Q: What does r²SCAN on r²SCAN+rVV10 geometries give for a C atom (bonded to 3 H and C) of intact adsorbed EtOH on monoclinic HfO₂ with a fluorinated (001) face carrying bridging fluorine at an areal density of 7.6 nm⁻² (coverage 0.95 × 10¹⁴ cm⁻²) (remark: one of several forms of this termination; the surface is metastable, as it has a lower form)?
A: The ground-state Bader charge of C is 0.06 e, the Bader atomic charge q(C) in the core-hole final state, hole charge counted is -1.15 e and the Bader electrons gained by the adsorbate upon core-hole creation (overestimates the charge transfer) is 0.09.

Task: estimate the r²SCAN+rVV10 result for a loss peak (mostly the O-H stretch of OH bonded to Hf; the lower in wavenumber of 2 such) in the infrared difference spectrum (after less before, reacting groups only, field normal to the surface, 20 cm-1 line width) of the step O-HfCl(OH)2* + H2O → O-Hf(OH)3* + HCl (earlier: HfCl4 binds at O-H and loses Cl as HCl, then H2O replaces the grafted group's Cl with OH, releasing HCl (twice)) on α-cristobalite SiO2(101) with 4.9 single silanols per nm² (1.6 nm² cell) (remark: not checked against measurements; the product may have lower forms).
Answer: loss of infrared intensity per cell, expressed as that of a single line of equal height 3.4 km/mol

Q: What does harmonic transition-state theory on rev-vdW-DF2 give for RhCl(CO)₂* + Si* → Rh(CO)₂* + SiCl* on Rh(211) (3.7 Si/nm² precoverage) (simulation cell of 1.07 nm² in the surface plane) (remark: this method missed its lab check on clean surfaces' barriers; a bond is so stretched that an adsorbate may be little more than its pieces; a ligand is bound by another atom than usual; an adsorbed state may be short-lived; it may split as it lands; may be too fast, as any rise to the separated fragments isn't counted)?
A: The log10 of the forward rate coefficient in s⁻¹ per surface site at 200 °C, for unit coverages of the reactants is 5.4, the log10 of the forward rate coefficient in s⁻¹ per surface site at 300 °C, for unit coverages of the reactants is 6.7 and the log10 of the forward rate coefficient in s⁻¹ per surface site at 400 °C, for unit coverages of the reactants is 7.6.

Q: What does r²SCAN with a full core hole give for an O atom (neighbours Zn at 1.88 Å (which has 4 O), Zn at 1.93 Å (4 O), Zn at 2.11 Å (4 O), In at 2.13 Å (3 O); 2.5 Å from the defect) at an O vacancy (charge 0; the missing O was bonded to 2 In and 2 Zn; nearest metals In at 1.9 Å, In at 1.9 Å, Zn at 2.2 Å, Zn at 2.3 Å and Ga at 3.4 Å) in a-InGaZnO₄ cooled at a rate of 3 × 10¹² K/s (remark: such values missed their lab check; a learned potential made the glass)?
A: The O K-edge absorption onset shift relative to the same atom without the defect is -0.25 eV and the O K-edge absorption centroid shift relative to the same atom without the defect is -0.04 eV.

Task: estimate the HSE06 result for a P atom occupying a Cd lattice site in Mg₃CdTe₄ (space group P4̄3m) (alloy with an ordered atomic arrangement).
Answer: shortest P–Mg separation, defect charge -1 2.48 angstrom, phosphorus displacement from the lattice site in the -1 charge state 2.76 angstrom, shortest P–Mg separation, defect charge -2 2.47 angstrom and phosphorus displacement from the lattice site in the -2 charge state 2.59 angstrom

Task: estimate the DD-PBE0 on HSE06 geometries result for Si on B's site in h-BN (space group P63/mmc) (at the measured lattice, charge 0, spin 1/2, about C3v symmetry).
Answer: summed spin population Σρ(B) 0.10 electrons, summed spin population Σρ(N) 0.32 electrons and summed spin population Σρ(Si) 0.58 electrons

Task: estimate the HSE06 result for a C atom occupying an Al lattice site adjacent to a Mg atom occupying an Al lattice site in sapphire (Al₂O₃) (charge -1, spin 1/2, about C1 symmetry, nucleus: Mg with 6 O at 1.94 to 2.10 Å, part of the defect, 2.96 Å from the atom with the most spin) (remark: the isotropic part lacks core polarization).
Answer: ²⁵Mg A-tensor eigenvalue closest to zero -0.28 MHz, intermediate-magnitude principal value of the ²⁵Mg hyperfine tensor -0.38 MHz and largest-magnitude principal value of the ²⁵Mg hyperfine tensor -0.86 MHz

Task: estimate the RPBE//rev-vdW-DF2 result for the reaction Mo(CH2CHCH2)Cp(CO)2* → Mo(CH2CCH2)Cp(CO)2* + H* on Mo(321) (remark: an adsorbate's ring lies on the surface, and has nearly left its metal; the barrier may be too low, as DFT didn't follow the whole path; the barrier may be far too high, as the path may not begin at the reactant's lowest pose).
Answer: activation energy from the adsorbed reactant 0.04 eV

Q: What does r²SCAN+rVV10 on rev-vdW-DF2 geometries give for an ordered monolayer of the phosphonic acid C12H11O3P (R-PO(OH)2 → RPO3H* + H*, R = biphenyl-4-yl, H* on a surface anion) on unmodified ZrO₂(1̄11) in the monoclinic phase (coverage 4.51 molecules nm⁻², 2 per surface cell) (remark: not checked against measurements; a proton has passed between the heads, so the equation gives their average form)?
A: The average reaction energy per adsorbate (uncoated surface and gas as reference, negative = favourable) is -3.36 eV.

Q: What does HSE06 give for an O vacancy with added 2 H near the interface of SiO2 on Si(001) (model 3) (distance from interface 1 into the Si: 0.3 Å) (remark: one site in one model)?
A: The total spin magnetisation in charge state +1 is 1 Bohr magnetons and the largest local magnetic moment by Hirshfeld analysis, on Si, charge state +1 is 0.41 Bohr magnetons.

Task: estimate the harmonic transition-state theory on r²SCAN+rVV10//rev-vdW-DF2 result for the reaction Ru(PhEt)(chd)* → Ru(cyclo[C(CH2CH2)CHCHCHCHCH])(chd)* + H* on Ru(10-15) precovered with 5.9 NH per nm² (1.69 nm² cell, PhEt: ethylbenzene, chd: 1,3-cyclohexadiene) (remark: the same calculation in rev-vdW-DF2 missed its lab check on clean surfaces' barriers; a bond is so stretched that an adsorbate may be little more than its pieces; the layer rearranges into a higher form than its reference, and a lower one may exist; an adsorbate's ring lies on the surface, and has nearly left its metal; it may split as it lands; the search may have missed a lower arrangement of the layer; may be too fast, as any rise to the separated fragments isn't counted).
Answer: log10 of the rate constant of the forward reaction in s⁻¹ at 200 °C 4.0, log10 of the rate constant of the forward reaction in s⁻¹ at 300 °C 5.4 and log10 of the rate constant of the forward reaction in s⁻¹ at 400 °C 6.5

Task: estimate the HSE06 (partly with r²SCAN force constants) + T-matrix result for a Cu atom occupying a Si lattice site in 4H-SiC (4H phase, Si h-site, charge q = 0, 3 unpaired spins) (remark: not checked against measurements; leaves out scattering by the defect's spin or reorientation; from a small supercell, whose images affect the defect strongly).
Answer: first (lowest) phonon-scattering resonance frequency, from phase shifts, whether sharp or broad 5.2 THz

Q: What does r²SCAN+rVV10 give for a Ni interstitial defect in monoclinic As₂Se₃ (space group P2₁/c)?
A: The Bader charge of the Ni atom in charge state +2 is 0.70 e, the Bader charge of the Ni atom in charge state +1 is 0.49 e, the Bader charge of the Ni atom in charge state 0 is 0.20 e and the Bader charge of the Ni atom in charge state -2 is 0.15 e.

Q: What does LAK with a full core hole on r²SCAN geometries give for an O atom (neighbours Ga at 1.86 Å (which has 4 O), Zn at 2.00 Å (4 O), Zn at 2.04 Å (5 O), Zn at 2.09 Å (5 O)) in amorphous In-Ga-Zn oxide (In:Ga:Zn = 1:1:2) (defect-free, quenched sample 6, 1 eV broadening, energy scale calibrated to ZnO's measured peak) (remark: such values missed their lab check; a learned potential made the glass)?
A: The E_onset (O K-edge, σ = 0.25 Mb) is 532.61 eV, the normalized first moment of the O K-edge XAS spectrum over 528–548 eV is 538.67 eV, the O K-edge XANES peak energy (peak 1 of 2) is 535.2 eV and the O K-edge XAS peak position (peak 2 of 2) is 538.1 eV.

Task: estimate the HSE06 on r²SCAN+rVV10 geometries result for zinc blende GaN with Li on 4.17% of the cation sites and Ta on 4.17% of the cation sites (stress-free, one quasi-random Ga44Li2Ta2N48 cell) (remark: not checked against measurements).
Answer: ΔE_v relative to wurtzite (anion alignment) 1.06 eV and conduction band minimum relative to that of the wurtzite phase, anion-aligned -0.26 eV

Task: estimate the r²SCAN+rVV10 result for a perovskite superlattice with CaTiO₃ and CaHfO₃ layered parallel to the (111) plane (alternating 1 and 1 cation layers, stress-free, space group P21/c) (remark: not checked against measurements).
Answer: normalized projection of the VBM onto O atoms 0.95, Ti character of the CBM 0.78, Hf character of the CBM 0.14 and O character of the CBM 0.06

Q: What does LAK on r²SCAN geometries give for the metal with the most spin at an O vacancy holding one H (charge 0; with one electron trapped on metals) in Ga₂O₃ in the amorphous state (remark: not checked against measurements; a learned potential made the glass; the isotropic part lacks core polarization; such forms are almost never the stable ones; some sites may ionize in a larger cell)?
A: The isotropic ⁶⁹Ga hyperfine coupling (mean over the 8 sites where it's bonded to 4 O) is 2761 MHz.

Task: estimate the RPBE//rev-vdW-DF2 result for the reaction SiH3Cl* → SiH2Cl* + H* on Si-terminated TaSi2(10-12) precovered with 11.8 Si per nm² (1.53 nm² cell) (remark: the reactant is unbound in this method, so this means little).
Answer: activation energy from the adsorbed reactant 0.54 eV

Task: estimate the rev-vdW-DF2 result for Si₂H₆ adsorption on the Ru/Si-terminated CsCl-type RuSi(110) surface bearing 7.2 Cl per nm² (simulation cell of 0.97 nm² in the surface plane) (remark: the surface itself rearranges; the layer rearranges into a higher form than its reference, and a lower one may exist).
Answer: minimum Si-Si bond length between adsorbate and surface 2.42 angstrom, nearest surface Ru distance from adsorbate Si 2.49 angstrom, nearest surface Ru distance from adsorbate H 1.68 angstrom, longest intra-adsorbate Si-H bond length 1.79 angstrom and d(Si–Si) in the adsorbate 2.60 angstrom

Q: What does LC-ωPBE-D3(BJ)/SMD//B3LYP-D4 give for F⁻ attack on a Si(OSiH₃)F₂-OSiH₃ cluster representing SiO₂ with Si–O bond rupture in aqueous medium (1 additional explicit water molecule(s), etchant 1 mol/L, associative pathway) (remark: this method missed its lab check; with so few waters the barrier may be far off)?
A: The free energy of activation ΔG_act (25 °C, max. rise from reactants or any prior minimum) is 83.9 kJ/mol and the log10 k (Eyring, per bond, k in s⁻¹, 25 °C, 1 M etchant) is -1.9.

Task: estimate the ωB97M-V//r²SCAN+rVV10 result for the reaction O-H* + InMe3 → O-InMe2* + CH4 (first ligand exchange) on OH/H-terminated Ge(100)-(2×1), one of each per dimer, with all OH groups on the same side of the dimer row (1.28 nm² slab cell) (remark: not checked against measurements).
Answer: pre-reaction adsorption energy, negative when bound -1.11 eV, energy of reaction between isolated reactants and isolated products -1.63 eV, E(adsorbed products) − E(separated reactants), before desorption -1.82 eV and product desorption energy 0.20 eV

Q: What does transition-state theory with Eckart tunneling on ωB97M-V//ωB97X-D3(BJ) give for TiF₄ + GeH₃ → TiF₃ + GeH₃F (abstraction, gas phase) (remark: not checked against measurements)?
A: The log₁₀ of the rate coefficient in cm³ molecule⁻¹ s⁻¹ at 100 °C in the high-pressure limit is -18.8, the log₁₀ of the rate coefficient in cm³ molecule⁻¹ s⁻¹ at 200 °C in the high-pressure limit is -17.6, the log₁₀ of the rate coefficient in cm³ molecule⁻¹ s⁻¹ at 300 °C in the high-pressure limit is -16.7 and the log₁₀ of the rate coefficient in cm³ molecule⁻¹ s⁻¹ at 400 °C in the high-pressure limit is -16.0.

Task: estimate the r2SCAN result for an As-on-B antisite adjacent to a Si atom occupying a B lattice site in cubic BAs (space group F4̄3m) (most stable geometry for each charge state) (remark: the pair may not be bound; not checked against measurements).
Answer: lowest diagonal component of the elastic dipole tensor in its principal axes, for charge state +1 and a Fermi level at the valence band edge (positive if it swells the crystal) 23.8 eV, intermediate principal value of the force dipole tensor (elastic dipole, positive for dilation of the crystal) in the +1 charge state, E_F at the valence band top 28.8 eV and largest principal value of the elastic dipole tensor in charge state +1 with the Fermi level at the VBM (positive for lattice expansion) 33.7 eV

Task: estimate the HSE06 result for a Zn atom (bonded to 4 O at 1.96 to 2.13 Å; 4.1 Å from the defect's centre; 1.3 Å into the amorphous Al2O3 from the interface) at C on O's site with added H (charge +7; 2.8 Å into the amorphous InGaZn4O7 from the interface) in a stack of amorphous Al2O3 on amorphous InGaZn4O7 (remark: one small model of the interface; includes a wider rearrangement of the stack; an unsure alignment; atoms move off their sites).
Answer: IAO atomic charge of zinc in the electronic ground state 1.55 e